a-TiAlOx (Ti:Al = 65:35) was studied in r2SCAN with HSE06's shift (remark: a learned potential made the glass), where its theoretical Eg (Tauc) equals 4.17 eV and its n(633 nm) equals 2.166.

Within r2SCAN with HSE06's shift, amorphous La39Sc34Hf27 oxynitride with 50% N (remark: a learned potential made the glass) is found to have a theoretical Eg (Tauc) of 3.08 eV and a n(633 nm) of 2.444.

Within r2SCAN with HSE06's shift, amorphous Si74P26 oxide (remark: a learned potential made the glass) is found to have a theoretical Eg (Tauc) of 7.71 eV and a n(633 nm) of 1.483.

a-Si-Al-Hf-O-N (cation ratio Si:Al:Hf = 36:35:29, N/(N+O) = 0.2) was studied in r2SCAN with HSE06's shift (remark: a learned potential made the glass), where its theoretical Eg (Tauc) equals 4.79 eV and its n(633 nm) equals 1.853.

Within r2SCAN with HSE06's shift, a-Ge–Sb–Se (14 at.% Ge, 22 at.% Sb and 64 at.% Se) (remark: a learned potential made the glass; this method failed a lab check: Tauc gap, between like materials) is found to have a theoretical Eg (Tauc) of 1.65 eV.

a-AlHfSiOx (Al:Hf:Si = 66:21:13) was studied in r2SCAN with HSE06's shift (remark: a learned potential made the glass), where its theoretical Eg (Tauc) equals 6.06 eV and its n(633 nm) equals 1.750.

amorphous lanthanum aluminum oxide (La₀.₈₃Al₀.₁₇O₁.₅) was studied in r2SCAN with HSE06's shift (remark: a learned potential made the glass), where its theoretical Eg (Tauc) equals 5.06 eV and its n(633 nm) equals 2.033.

Within r2SCAN with HSE06's shift, amorphous silicon tellurium oxide (Si₀.₁Te₀.₉O₂) (remark: a learned potential made the glass) is found to have a theoretical Eg (Tauc) of 3.59 eV and a n(633 nm) of 2.151.

Within r2SCAN with HSE06's shift, amorphous In69Sn20Ga11 oxide (remark: a learned potential made the glass) is found to have a theoretical Eg (Tauc) of 2.12 eV and a n(633 nm) of 2.114.

Within r2SCAN with HSE06's shift, a-LaYSiHfOx (La:Y:Si:Hf = 41:28:17:14) (remark: a learned potential made the glass) is found to have a theoretical Eg (Tauc) of 5.58 eV and a n(633 nm) of 1.973.

a-Si-Al-O-N (cation ratio Si:Al = 72:28, N/(N+O) = 0.2) was studied in r2SCAN with HSE06's shift (remark: a learned potential made the glass), where its theoretical Eg (Tauc) equals 5.99 eV and its n(633 nm) equals 1.636.

Within r2SCAN with HSE06's shift, amorphous Ta92Hf8 oxide (remark: a learned potential made the glass) is found to have a theoretical Eg (Tauc) of 4.74 eV and a n(633 nm) of 2.090.